DFT results

K2Pb2AsSb (space group P3m1), Sb_Pb[0] defect (next to 3 Sb), 24 atoms per supercell | HSE06 | calculated largest energy gap near the Fermi level 0.358 eV | calculated occupied-unoccupied gap 0.000 eV
IrAs3 (space group Im-3), Os_Ir defect, site fraction 1/8 | r2SCAN | calculated largest energy gap near the Fermi level 0.380 eV | calculated occupied-unoccupied gap 0.000 eV
Sr2MnS2F2 (space group P-4m2), In_Mn defect, site fraction 1/4 | r2SCAN+rVV10 | calculated largest energy gap near the Fermi level 1.202 eV | calculated occupied-unoccupied gap 0.000 eV
SrAg2S2 (space group Fddd), Na_Sr defect, site fraction 1/6 | HSE06 | calculated largest energy gap near the Fermi level 2.806 eV | calculated occupied-unoccupied gap 0.000 eV